Formula & Symmetry & Case & Theory & Remark & Atomic volume [Å³/atom] \\
\hline
HfTi7O16 & P1 & +2% uniaxial strain along [001] & PET-MAD-S 1.6 (machine-learned potential) & - & 11 \\
tetragonal Ag1 Cr1 Pd2 & P4/mmm & - & DFT-PBEsol & - & 15 \\
tetragonal Ag1 Au1 Ce1 Ga2 & P4/nmm & - & DFT-r2SCAN & doubtful & 21 \\
cubic Ba3 O6 W1 & Fm-3m & under 10 GPa pressure & MACE-MPA-0 (machine-learned potential) & - & 17 \\
rhombohedral Cl6 Hg1 Si1 & R-3 & - & PET-MAD-S 1.6 (machine-learned potential) & - & 23 \\
cubic Au2 Li1 Mn1 & Fm-3m & parallel spin configuration & DFT-r2SCAN & - & 16 \\
cubic Co5 Zr1 & F-43m & - & DFT-HSE06 & - & 13 \\
tetragonal Ba1 Cd1 Pt1 & P4/nmm & +2.4% biaxial strain parallel to (001) & DFT-r2SCAN & - & 28 \\